DFT results

hydroxylated α-cristobalite SiO2(101) with 4.9 single silanols per nm², reaction O-H* + Si2Cl6 → O-Si(SiCl3)Cl2* + HCl (first ligand exchange; SiCl3 = trichlorosilyl), 1.63 nm² supercell by transition-state theory on rev-vdW-DF2//r2SCAN+rVV10 (remark: r2SCAN+rVV10 missed its lab check on barriers) => log10 k_ads→TS (k in s⁻¹) at 300 °C 5.8, log10 k_ads→TS (k in s⁻¹) at 400 °C 6.7
bond-breaking step that turns adsorbed SiH2Cl2 into adsorbed SiH2Cl plus chlorine adatom on Si/Ti-terminated Ti5Si3(0001) by harmonic transition-state theory on optB88-vdW//rev-vdW-DF2 (remark: the same calculation in rev-vdW-DF2 missed its lab check on barriers; the program warned about an electronic state; the barrier may be too low, as DFT didn't follow the whole path; it probably has a faster way to split) => log10 k_fwd (s⁻¹) at 200 °C 12.4, log10 k_fwd (s⁻¹) at 300 °C 12.5, log10 k_fwd (s⁻¹) at 400 °C 12.6, log10 kb (s⁻¹ per site, unit coverages) at 300 °C -2.1, log10 γ at 300 °C, γ = reaction probability per gas-surface collision 0.0
amorphous In-Ga-Zn oxide (In:Ga:Zn = 4:1:1), Zn atom (bonded to 4 O at 1.94 to 2.03 Å), defect-free, quenched sample 3 by r2SCAN (remark: such values missed their lab check; a learned potential made the glass) => ⁶⁷Zn quadrupolar coupling constant C_Q 22.7 MHz, quadrupole asymmetry parameter η 0.46
aqueous conversion of [B(HO2)(OH)3]⁻ (tetrahedral, singlet, ligand bound by 1 O, protonated at O) to [BO(HO2)(OH)]⁻ (trigonal planar, singlet, ligand bound by 1 O, protonated at O), balanced by liquid water; ligand, in any protonation state: peroxide by r2SCAN-D4/SMD//B3LYP-D4 with no outer waters (remark: not checked against measurements) => standard Gibbs free energy change at 25 °C 18.1 kJ mol⁻¹